Computed values

At the r2SCAN ΔSCF level, a Ga atom (with a share of the trapped electrons; neighbours O at 1.83, 1.93 and 2.04 Å; nearest metal In at 2.81 Å; 1.52 Å from the defect) at an O vacancy (charge 0; the missing O was bonded to 1 In and 2 Ga; nearest metals Ga at 1.5 Å, In at 1.9 Å, Ga at 2.7 Å, Zn at 3.2 Å and Zn at 3.3 Å) in InGaZnO4 in a low-density amorphous state at 4.75 g/cm³ (remark: not checked against measurements; a learned potential made the glass) shows a Ga 2p XPS binding energy shift vs. the mean over Ga atoms in the defect-free film of -0.52 eV.